Calculated properties

Mg2Rh2In intermetallic (Immm); r2SCAN; ε_2 at 3 eV excluding the intraband (Drude) term: 9.0; ε_2 at 5 eV excluding the intraband (Drude) term: 7.2
HfZrMnCo intermetallic (F-43m); r2SCAN; ε_2 at 3 eV excluding the intraband (Drude) term: 22; ε_2 at 5 eV excluding the intraband (Drude) term: 11
LaMg2Bi3 (Pmc21); r2SCAN+rVV10; ε_2 at 0.5 eV excluding the intraband (Drude) term: 6.2; ε_2 at 0.75 eV excluding the intraband (Drude) term: 16; ε_2 at 1 eV excluding the intraband (Drude) term: 41; ε_2 at 1.25 eV excluding the intraband (Drude) term: 29; ε_2 at 1.5 eV excluding the intraband (Drude) term: 24; ε_2 at 2 eV excluding the intraband (Drude) term: 19
YAu2Ga3 intermetallic (C2/m); r2SCAN; ε_2 at 3 eV excluding the intraband (Drude) term: 15; ε_2 at 5 eV excluding the intraband (Drude) term: 5.7
Hf3Pt2AuZn3 (P-62m); r2SCAN; ε_2 at 0.5 eV excluding the intraband (Drude) term: 71; ε_2 at 0.75 eV excluding the intraband (Drude) term: 34; ε_2 at 1 eV excluding the intraband (Drude) term: 27; ε_2 at 1.25 eV excluding the intraband (Drude) term: 16; ε_2 at 1.5 eV excluding the intraband (Drude) term: 18; ε_2 at 2 eV excluding the intraband (Drude) term: 27
Cu2MnIn (Fm-3m); r2SCAN; ε_2 at 3 eV excluding the intraband (Drude) term: 11; ε_2 at 5 eV excluding the intraband (Drude) term: 8.4
Ru2TaSi (ruthenium tantalum silicide) (I4/mmm); r2SCAN; ε_2 at 3 eV excluding the intraband (Drude) term: 29; ε_2 at 5 eV excluding the intraband (Drude) term: 16
Y3RhPt2ZnIn2 (Amm2); r2SCAN; ε_2 at 3 eV excluding the intraband (Drude) term: 12; ε_2 at 5 eV excluding the intraband (Drude) term: 7.9
ScZnInSn (Pmmm); r2SCAN; ε_2 at 0.5 eV excluding the intraband (Drude) term: 37; ε_2 at 0.75 eV excluding the intraband (Drude) term: 31; ε_2 at 1 eV excluding the intraband (Drude) term: 32; ε_2 at 1.25 eV excluding the intraband (Drude) term: 36; ε_2 at 1.5 eV excluding the intraband (Drude) term: 40; ε_2 at 2 eV excluding the intraband (Drude) term: 25
Ni5Zn2As (nickel zinc arsenide) (I4/mmm); r2SCAN; ε_2 at 3 eV excluding the intraband (Drude) term: 9.0; ε_2 at 5 eV excluding the intraband (Drude) term: 8.1
In2Ti4BN (P-3m1); r2SCAN; ε_2 at 3 eV excluding the intraband (Drude) term: 15; ε_2 at 5 eV excluding the intraband (Drude) term: 9.9
BiSc6P2S3 (C2/m); r2SCAN; ε_2 at 3 eV excluding the intraband (Drude) term: 8.9; ε_2 at 5 eV excluding the intraband (Drude) term: 7.6
VWB3 (vanadium tungsten boride) (Cmcm); r2SCAN; ε_2 at 0.5 eV excluding the intraband (Drude) term: 109; ε_2 at 0.75 eV excluding the intraband (Drude) term: 76; ε_2 at 1 eV excluding the intraband (Drude) term: 54; ε_2 at 1.25 eV excluding the intraband (Drude) term: 35; ε_2 at 1.5 eV excluding the intraband (Drude) term: 28; ε_2 at 2 eV excluding the intraband (Drude) term: 21
WRu3 (Pm-3m); r2SCAN; ε_2 at 0.5 eV excluding the intraband (Drude) term: 86; ε_2 at 0.75 eV excluding the intraband (Drude) term: 48; ε_2 at 1 eV excluding the intraband (Drude) term: 63; ε_2 at 1.25 eV excluding the intraband (Drude) term: 48; ε_2 at 1.5 eV excluding the intraband (Drude) term: 56; ε_2 at 2 eV excluding the intraband (Drude) term: 37
CaAlGe (P-6m2); r2SCAN; ε_2 at 3 eV excluding the intraband (Drude) term: 11; ε_2 at 5 eV excluding the intraband (Drude) term: 6.9
V4SnC2Sb (P-6m2); r2SCAN; ε_2 at 3 eV excluding the intraband (Drude) term: 13; ε_2 at 5 eV excluding the intraband (Drude) term: 14
In3Te2Se (I4/mmm); r2SCAN+rVV10; ε_2 at 0.5 eV excluding the intraband (Drude) term: 34; ε_2 at 0.75 eV excluding the intraband (Drude) term: 8.2; ε_2 at 1 eV excluding the intraband (Drude) term: 2.9; ε_2 at 1.25 eV excluding the intraband (Drude) term: 1.3; ε_2 at 1.5 eV excluding the intraband (Drude) term: 0.72; ε_2 at 2 eV excluding the intraband (Drude) term: 2.9
Ba2Ag4Zn3Al (P-4m2); r2SCAN; ε_2 at 0.5 eV excluding the intraband (Drude) term: 91; ε_2 at 0.75 eV excluding the intraband (Drude) term: 55; ε_2 at 1 eV excluding the intraband (Drude) term: 40; ε_2 at 1.25 eV excluding the intraband (Drude) term: 31; ε_2 at 1.5 eV excluding the intraband (Drude) term: 27; ε_2 at 2 eV excluding the intraband (Drude) term: 17
Fe2NbGe (iron niobium germanide) (Fm-3m); r2SCAN; ε_2 at 0.5 eV excluding the intraband (Drude) term: 29; ε_2 at 0.75 eV excluding the intraband (Drude) term: 24; ε_2 at 1 eV excluding the intraband (Drude) term: 23; ε_2 at 1.25 eV excluding the intraband (Drude) term: 24; ε_2 at 1.5 eV excluding the intraband (Drude) term: 24; ε_2 at 2 eV excluding the intraband (Drude) term: 23
Mg2Au8Sn (Immm); r2SCAN; ε_2 at 3 eV excluding the intraband (Drude) term: 7.2; ε_2 at 5 eV excluding the intraband (Drude) term: 4.5
CaMgSn intermetallic (Pnma); r2SCAN; ε_2 at 3 eV excluding the intraband (Drude) term: 19; ε_2 at 5 eV excluding the intraband (Drude) term: 5.7
CaLa3Rh2Si6 (calcium lanthanum rhodium silicide) (P6/mmm); r2SCAN; ε_2 at 0.5 eV excluding the intraband (Drude) term: 46; ε_2 at 0.75 eV excluding the intraband (Drude) term: 21; ε_2 at 1 eV excluding the intraband (Drude) term: 19; ε_2 at 1.25 eV excluding the intraband (Drude) term: 18; ε_2 at 1.5 eV excluding the intraband (Drude) term: 15; ε_2 at 2 eV excluding the intraband (Drude) term: 14
Sc5Mg2 intermetallic (I4/mmm); r2SCAN; ε_2 at 3 eV excluding the intraband (Drude) term: 12; ε_2 at 5 eV excluding the intraband (Drude) term: 3.3
Mg2Pd2Sn intermetallic (Immm); r2SCAN; ε_2 at 3 eV excluding the intraband (Drude) term: 12; ε_2 at 5 eV excluding the intraband (Drude) term: 5.4
Ni2As (nickel arsenide) (P4/nmm); r2SCAN; ε_2 at 3 eV excluding the intraband (Drude) term: 11; ε_2 at 5 eV excluding the intraband (Drude) term: 8.8
Cu2AsSe4 (P-42m); r2SCAN; ε_2 at 0.5 eV excluding the intraband (Drude) term: 19; ε_2 at 0.75 eV excluding the intraband (Drude) term: 12; ε_2 at 1 eV excluding the intraband (Drude) term: 9.9; ε_2 at 1.25 eV excluding the intraband (Drude) term: 5.7; ε_2 at 1.5 eV excluding the intraband (Drude) term: 6.4; ε_2 at 2 eV excluding the intraband (Drude) term: 5.9
Na2Sr6Rh (Fm-3m); r2SCAN; ε_2 at 0.5 eV excluding the intraband (Drude) term: 75; ε_2 at 0.75 eV excluding the intraband (Drude) term: 43; ε_2 at 1 eV excluding the intraband (Drude) term: 21; ε_2 at 1.25 eV excluding the intraband (Drude) term: 11; ε_2 at 1.5 eV excluding the intraband (Drude) term: 8.3; ε_2 at 2 eV excluding the intraband (Drude) term: 4.1
LaPd2Al2 intermetallic (I4/mmm); r2SCAN; ε_2 at 3 eV excluding the intraband (Drude) term: 6.8; ε_2 at 5 eV excluding the intraband (Drude) term: 6.0
CaNi2Si (calcium nickel silicide) (Cmcm); r2SCAN; ε_2 at 0.5 eV excluding the intraband (Drude) term: 20; ε_2 at 0.75 eV excluding the intraband (Drude) term: 16; ε_2 at 1 eV excluding the intraband (Drude) term: 21; ε_2 at 1.25 eV excluding the intraband (Drude) term: 21; ε_2 at 1.5 eV excluding the intraband (Drude) term: 17; ε_2 at 2 eV excluding the intraband (Drude) term: 16
LaNb4O6 (lanthanum niobium oxide) (P4/mmm); r2SCAN; ε_2 at 3 eV excluding the intraband (Drude) term: 7.1; ε_2 at 5 eV excluding the intraband (Drude) term: 5.8
SrPt3In3 intermetallic (Pmmn); r2SCAN; ε_2 at 0.5 eV excluding the intraband (Drude) term: 82; ε_2 at 0.75 eV excluding the intraband (Drude) term: 60; ε_2 at 1 eV excluding the intraband (Drude) term: 42; ε_2 at 1.25 eV excluding the intraband (Drude) term: 29; ε_2 at 1.5 eV excluding the intraband (Drude) term: 20; ε_2 at 2 eV excluding the intraband (Drude) term: 13
Sc8CSe3S3 (R-3m); r2SCAN; ε_2 at 0.5 eV excluding the intraband (Drude) term: 40; ε_2 at 0.75 eV excluding the intraband (Drude) term: 32; ε_2 at 1 eV excluding the intraband (Drude) term: 23; ε_2 at 1.25 eV excluding the intraband (Drude) term: 17; ε_2 at 1.5 eV excluding the intraband (Drude) term: 13; ε_2 at 2 eV excluding the intraband (Drude) term: 7.5